Simulation summary

| Formula | System | Theory | Remark | Result |
|---|---|---|---|---|
| the reactant complex of the gas-phase protolysis Cu(acac)2 + CH3OH → Cu(CH3O)(acac) + Hacac | doublet; Hacac: acetylacetone (enol), acac: acetylacetonate | ωB97M-V//ωB97X-D3(BJ) | not checked against measurements | enthalpy change from the free reactants at 298 K -32.1 kJ mol⁻¹ |
| oxygen vacancy (V_O) in the vicinity of the β-Ga2O3(-201)/amorphous Al2O3 interface | 6.0 Å into the β-Ga2O3 from interface 1, total charge 0, reaction: the O vacancy + H2 → 2 H on its cations | r2SCAN meta-GGA | one path at one site in one model; only H's modes are counted, with one too many at the saddle; not checked against measurements | ΔE_ZPE‡ (forward, H) 0.014 eV; zero-point vibrational energy (ZPVE) correction to the forward barrier height, deuterium case 0.010 eV; zero-point contribution to the barrier of the back reaction with hydrogen -0.019 eV; zero-point shift of the backward barrier, ²H -0.013 eV; reaction-energy shift from zero-point motion for ¹H 0.033 eV; zero-point energy correction to the reaction energy, with deuterium 0.024 eV |